Si(OEt)4 adsorbed on a free monolayer of MoS2, with one top S in 16 missing, molecular adsorption, coverage 0.72 nm⁻² / r2SCAN+rVV10 / net Bader charge on the adsorbate -0.02 e / vacuum level shift on adsorption -0.21 eV
an N vacancy near the interface of Si3N4 on GaN(1-100), 2.5 Å into the amorphous Si3N4 from interface 2, at a site bonded to 3 Si / HSE06 (remark: one site in one model; one charge is only metastable; the glass itself may hold the carrier; this method missed its lab check; includes rebonding) / vertical level above valence band of GaN (charge +2 to +1) 2.50 eV / relaxation energy after the vertical transition (charge +2 to +1) 1.74 eV / mass-weighted displacement ΔQ between the charge states (+2/+1) 4.9 amu^½ Å
fluorinated α-Al2O3(0001) with 10.2×10¹⁴ F/cm², ligand transfer F* + SiHCl(CH3)2 → H* + SiFCl(CH3)2, which hands H to a top Al atom (originally bonded to 2 O and 2 F), surface area of 1.37 nm² per cell / r2SCAN+rVV10 (remark: the starting site has a lower form) / H-Al distance at the transition state (a bond that the reaction forms) 1.66 Å / Si-F distance at the transition state (a bond that the reaction forms) 1.95 Å / Si-H distance at the transition state (a bond that the reaction breaks) 1.80 Å / F-Al distance at the transition state (a bond that the reaction breaks) 1.76 Å / lower bound on the transition state's imaginary frequency 113 cm-1
wurtzite gallium(III) nitride, (O_{N}–v_{N}) defect complex, charge +1, spin 1/2, about Cs symmetry, nucleus: Ga with 3 N at 1.94 to 1.97 Å, 3.12 Å from the atom with the most spin, mean of 2 alike / DD-PBE0 on HSE06 geometries / quadrupole coupling eQVzz/h of ⁶⁹Ga 35.5 MHz / net spin on the atom (in its Voronoi cell) 0.145 electrons
β-PbF2(111), reaction Pb* + F* + HI(g) → PbI* + HF(g) at a top Pb atom (originally bonded to 7 F), 1.35 nm² cell / HSE06-D3(BJ)//r2SCAN+rVV10 (remark: not checked against measurements; may include a rearrangement of the surface) / reaction energy of the ligand's uptake -0.69 eV
polar Pca2₁ HfO2 with cation-site fractions of 6.25% La and 6.25% Ta, biaxially strained (-2%) (001) film, single Hf28La2Ta2O64 SQS, coherent polarization reversal, O-crossing path through Pbcm (cation planes traversed) / r2SCAN (remark: not checked against measurements) / switching barrier 143.9 meV per formula unit / energy of the reversed state relative to the start, with the dopants left in place 0.5 meV per formula unit / spontaneous polarization (half the charge switched along c) 68.6 μC/cm²
clean monoclinic HfO2(001) surface, C atom (bonded to 3 H and N; C-N 1.46 Å; one of 2 alike) of intact adsorbed SiMe2(NMe2)2, at a coverage of 0.95/nm² / PBEsol ΔSCF on r2SCAN+rVV10 geometries (remark: its lab check passed, but had no case like this; the surface is metastable, as it has a lower form; a bond of the surface opens) / core-level C 1s binding energy (from the vacuum level of the adsorbate-free surface, calibrated to one measured line) 291.21 eV
Ni2Al3 in #164, diffusion of interstitial N, fastest direction, in the (001) plane, at 1 bar N2, assuming a dilute solution and no compound formation / PBEsol + harmonic transition-state theory on rescaled r2SCAN geometries and vibrations (remark: not checked against measurements; the lowest interstitial has a host atom off its site, which may take a high barrier to reach; in the undisturbed crystal it would dissolve less, bind to vacancies more strongly and perhaps move faster; the barrier within one plane is at rougher settings; one hop wasn't confirmed by a DFT saddle, so a barrier may be higher; reaching this path from the most stable site may cost more) / log10 of the permeability in atoms/(m s) (100 °C) 1.3 / log10 of the permeability in atoms/(m s) (400 °C) 8.4 / log10 of the permeability in atoms/(m s) (800 °C) 11.8
amorphous phase of In-Ga-Zn-O with 5:1:3 cation stoichiometry, O atom (bonded to 4 In; 3.99 Å from the defect) at an O vacancy holding one H (charge +1; as H on metal; the missing O was bonded to 3 In and 1 Zn; nearest metals Zn at 1.9 Å, In at 2.1 Å, In at 2.2 Å, In at 2.8 Å and Zn at 3.0 Å) / r2SCAN (remark: not checked against measurements; a learned potential made the glass; without the cell's charged background, about 0.2 eV higher per unit of positive charge; with the core hole its sign may differ) / initial-state O 1s binding-energy shift (relative to its element's mean in the defect-free film) 0.15 eV / initial-state O 1s binding-energy shift (relative to the same atom without the defect) 0.09 eV
shorted metal-ferroelectric-metal structure of Pca2_1 HfO2(001) with W(110) as top and bottom electrodes, monodomain film of 8 cation layers, body-centered cubic tungsten strained to match it, abrupt interfaces, cubic fluorite as the nonpolar reference / PBEsol on r2SCAN+rVV10 geometries (remark: not checked against measurements) / out-of-plane electric field in the film (negative if it opposes the polarization) 2.6 MV/cm
HCl* dissociation step to Cl* + H* on RhAl(110), Al/Rh termination, 8.9 O per nm² precoverage, in-plane cell area 1.01 nm² / harmonic transition-state theory on rev-vdW-DF2 (remark: this method missed its lab check on clean surfaces' barriers; the surface itself rearranges; the saddle has no imaginary mode on a rigid slab; may include a further rebuilding of the surface) / log10 of the backward rate constant in s⁻¹ (300 °C, per site at unit coverages) 2.2
lanthanum-doped Hf0.5Zr0.5O2 in the polar Pca2_1 phase, La on 12.5% of cation sites with compensating V_O on 3.12% of O sites, (111) film, 0% biaxial strain, one Hf14Zr14La4O62 SQS, lowest-barrier unconstrained switching path found, 32 f.u. / r2SCAN+rVV10 (remark: not checked against measurements; the saddle is unconfirmed; may be too low) / switching barrier 63.8 meV per formula unit
alpha-quartz silicon dioxide, S_{O} / DD-RSH-CAM (remark: the carriers may be the host's own; a charge may not be stable; the host's gap may be too wide) / transition level above valence band (+3/+2) 1.66 eV / transition level below conduction band (+3/+2) 9.30 eV / transition level above valence band (+2/+1) 2.66 eV
P-4m2 phase of InAlP2 with cadmium substituted for 6.25% of its indium atoms (6.8×10²⁰ dopants per cm³), ordered alloy phase, periodic dopants in the neutral charge state, undoped r2SCAN lattice vectors, spin-orbit effects omitted / LAK on r2SCAN geometries (remark: not checked against measurements) / Fermi level below the valence band edge (undoped host with as many holes in rigid bands) 0.201 eV / density of states at the Fermi level (undoped host with as many holes in rigid bands) 7e+21 per eV per cm³
amorphous ZrO2 on amorphous Al2O3, O atom (bonded to 1 Al at 1.76 Å and 2 Zr at 2.04 to 2.24 Å; 2.0 Å from the defect's centre; 0.6 Å into the amorphous Al2O3 from the interface) at an O vacancy (charge +2; 2.0 Å into the amorphous Al2O3 from the interface) in a stack / r2SCAN ΔSCF on HSE06 geometries (remark: atoms' shifts narrowly missed their lab check; one small model of the interface; includes a wider rearrangement of the stack; includes this model's interface dipole) / core-level O 1s binding-energy shift (relative to the mean line inside the amorphous ZrO2 without the defect) 0.51 eV
CdI2-type hafnium disulphide, vanadium incorporated on the Hf sublattice / r2SCAN+rVV10 / Bader charge of the V atom (defect charge +1) 1.72 e / Bader charge of the V atom (defect charge 0) 1.67 e / Bader charge of the V atom (defect charge -1) 1.56 e
bare rutile SnO2(110), ordered monolayer of the thiol C12H23F3S (R-SH → RS* + H*, R = 12,12,12-trifluorododecyl, H* on a surface anion), coverage 2.33 molecules nm⁻², 1 per surface cell / BEEF-vdW on rev-vdW-DF2 geometries (remark: this kind of calculation missed its lab check; sensitive to the slab's thickness; such changes were mostly too negative) / change in work function on coating (the step in the vacuum level, with no band bending) -0.81 eV
amorphous phase of In-Ga-Zn-O with 2:1:2 cation stoichiometry, In atom (bonded to 5 O; 3.38 Å from the defect) at an O vacancy holding one H (charge -1; as H on metal; the missing O was bonded to 2 In and 1 Ga; nearest metals Ga at 1.6 Å, In at 1.6 Å, In at 2.8 Å, Ga at 3.2 Å and Zn at 3.5 Å) / LAK on r2SCAN geometries (remark: such values missed their lab check, which had only other elements; a learned potential made the glass; it may ionize in a larger cell; metals trap two of the electrons, and in HSE06 such forms are almost never as stable as charge +1) / quadrupole coupling C_Q of ¹¹⁵In -258 MHz
the reaction CH3CH2OH* → CH3CHOH* + H* on Ru(0001) precovered with 2.5 acac per nm², 1.59 nm² cell, acac: acetylacetonate / rev-vdW-DF2 (remark: this method missed its lab check on clean surfaces' barriers) / activation barrier from the adsorbed reactant 0.89 eV / reverse activation barrier from the separately adsorbed products 0.83 eV
amorphous phase of In-Ga-Zn-O with 1:1:4 cation stoichiometry, O atom (bonded to 2 In and 2 Zn; 3.26 Å from the defect) at an O vacancy holding one H (charge -1; as H on metal; the missing O was bonded to 1 In and 3 Zn; nearest metals Zn at 1.7 Å, Zn at 1.9 Å, Zn at 2.0 Å, In at 2.4 Å and Zn at 3.6 Å) / r2SCAN (remark: not checked against measurements; a learned potential made the glass; it may ionize in a larger cell; metals trap two of the electrons, and in HSE06 such forms are almost never as stable as charge +1; includes a lasting rearrangement of the glass; without the cell's charged background, about 0.2 eV higher per unit of positive charge; with the core hole its sign may differ) / initial-state O 1s binding-energy shift (relative to its element's mean in the defect-free film) -0.21 eV / initial-state O 1s binding-energy shift (relative to the same atom without the defect) -0.07 eV
ligand redistribution TaH2I3(g) + AlH3(g) → TaH3I2(g) + AlH2I(g) / transition-state theory with Eckart tunneling on CCSD(T)//ωB97X-D3(BJ) (remark: not checked against measurements; in ωB97M-V at 300 °C it's limited by collisions, so only an upper bound; overstated, as the saddle lies below the reactants; the pair may be trapped as a complex; its basis overbinds saddles with such heavy atoms, so the barrier is probably too low) / log10 of the rate constant in cm³ molecule⁻¹ s⁻¹ (100 °C, high-pressure limit) -9.4 / log10 of the rate constant in cm³ molecule⁻¹ s⁻¹ (200 °C, high-pressure limit) -9.4 / log10 of the rate constant in cm³ molecule⁻¹ s⁻¹ (300 °C, high-pressure limit) -9.3 / log10 of the rate constant in cm³ molecule⁻¹ s⁻¹ (400 °C, high-pressure limit) -9.3
InN in the P63mc structure containing 4.5×10²⁰ carbon impurities per cubic centimeter on 1.39% of the indium lattice positions, supercell with periodic neutral dopants, lattice constants from r2SCAN for the undoped host, m site, no spin-orbit / TASK on r2SCAN geometries (remark: the same calculation in HSE06 missed its lab check) / optical effective mass along c (undoped host with as many electrons in rigid bands) 0.288 m_e / optical effective mass perpendicular to c (undoped host with as many electrons in rigid bands) 0.318 m_e
vanadium aluminum carbide in #194, Bi diffusion via vacancies, substitutional on the Al site, paired with V_Al / r2SCAN / magnetic moment of Bi (at the transition state) 0 μB / relaxation volume (at the transition state) 8.2 Å³ / shortest Bi-V distance (at the transition state) 2.74 Å / shortest Bi-Al distance (at the transition state) 2.77 Å
bare (110)-oriented In0.5Ga0.5As substrate, etch step *GaBr + HBr(g) → *GaBr-Br + H (on 1 As), where Br is shared with Ga (HBr splitting its H-Br bond; once the site has reacted with 1 HBr), simulation cell of 1.46 nm² / HSE06-D3(BJ)//r2SCAN+rVV10 (remark: its k-points omit Γ, so the gap may be too wide; the alloy is an ordered stand-in) / calculated gap of the thin slab with its surface states (before the step) 2.00 eV / highest occupied level of the slab (before the step, relative to vacuum) -5.77 eV / lowest unoccupied level of the slab (before the step, relative to vacuum) -3.77 eV / calculated gap of the thin slab with its surface states (with the products adsorbed) 1.96 eV